First-principles data

Cu(111) (clean surface), reaction Ru(EtCp)2 → Ru(EtCp)* + EtCp* (Ru(EtCp)2 = bis(ethylcyclopentadienyl)ruthenium) at a full inhibitor layer of butanoic acid (bound by nPrCOOH → C4H7O2* + ½ H2; 6.1 per nm²), less one molecule per cell,, lateral cell area 1.48 nm², under 10 Pa of gas by transition-state theory on optB88-vdW//r²SCAN+rVV10 (remark: not checked against measurements; a surface atom is drawn up, over an unknown barrier; from a constrained structure, not a true saddle; the final products' energy is unknown; the inhibitors move aside, over an unknown barrier; with estimated vibrations) => log10 of the net rate per site in s⁻¹ at 150 °C, ignoring competing reactions -41.8, log10 of the net rate per site in s⁻¹ at 250 °C, ignoring competing reactions -33.9, log10 of the net rate per site in s⁻¹ at 350 °C, ignoring competing reactions -28.5